Computed values

| crystal | space group | system | functional | result |
|---|---|---|---|---|
| SnSiGe8C2 | Cm | -1.6% biaxial strain in the (010) plane | GGA-PBE | electronic DOS in a window of about ±0.4 eV centered on the Fermi energy 0.096 states/eV per atom |
| Fe9PtPd2 | P4/mmm, no. 123 | - | rev-vdW-DF2 | electronic DOS in a window of about ±0.4 eV centered on the Fermi energy 1.199 states/eV per atom; electron spin polarization in an energy window around E_F -43.72 %; highest spin magnetic moment among all atomic sites 2.665 μB |
| NiCu7In4 | P-3m1, no. 164 | - | GGA-PBEsol | electronic DOS in a window of about ±0.4 eV centered on the Fermi energy 0.262 states/eV per atom |
| ordered Co2Si0.25Ge0.75 | Imm2, no. 44 | under 16 GPa pressure | r2SCAN meta-GGA | electronic DOS in a window of about ±0.4 eV centered on the Fermi energy 0.872 states/eV per atom |